Calculated properties

Q: What does rev-vdW-DF2 give for ordered Ba0.5Sr0.5HfO3 (space group Fm-3m) (remark: doubtful: it includes the strain energy of another functional's geometry)?
A: The configurational energy relative to the ordered P4/mmm structure containing 33% unlike pairs is 4.316 meV/atom.

Task: estimate the DFT-PBEsol result for ScBa2BiO6 (space group Fm-3m) (P4/mmm order with 100% unlike pairs).
Answer: configurational energy relative to the ordered P4/mmm structure containing 33% unlike pairs -59.64 meV/atom

Task: estimate the DFT-PBE result for BaSrTi2O6 (space group Fm-3m) (remark: doubtful: it includes the strain energy of another functional's geometry).
Answer: configurational energy relative to the ordered P4/mmm structure containing 33% unlike pairs 6.680 meV/atom

Q: What does BLYP give for Ti2LaKO6 (space group Fm-3m)?
A: The configurational energy relative to the ordered P4/mmm structure containing 33% unlike pairs is 50.98 meV/atom.

Task: estimate the PET-OMat-S (machine-learned potential) result for Ba2FeNbO6 (space group P4/mmm) (P4/mmm order with 67% unlike pairs).
Answer: configurational energy relative to the ordered P4/mmm structure containing 33% unlike pairs -11.84 meV/atom